Calculated properties

When CaO in P63/mmc is calculated with HSE06, the calculated E_gap is 5.18 eV. In the lab, CaO (rocksalt, Fm-3m) shows a band gap of 6.9 eV. We ran r2SCAN on TlBiO2 in Pm and found that its magnetic moment per atom is 0.00 μB per atom. We ran PBEsol, quasi-harmonic to first order on Tm2AlGe2 in P4/mbm and found that its PBEsol coefficient of linear thermal expansion (CLTE) at 300 K, averaged over the three axes is 14.6 10⁻⁶/K, its linear thermal expansivity α averaged from 300 K to 1000 K using the PBEsol functional is 15.4 10⁻⁶/K, its Grüneisen γ (PBEsol, 300 K) is 1.88 and its PBEsol temperature derivative of pressure at constant volume at 300 K is 3.78 MPa/K. We ran r2SCAN on Hg2Nb4O5 in P4/mmm and found that its magnetic moment per atom is 0.00 μB per atom.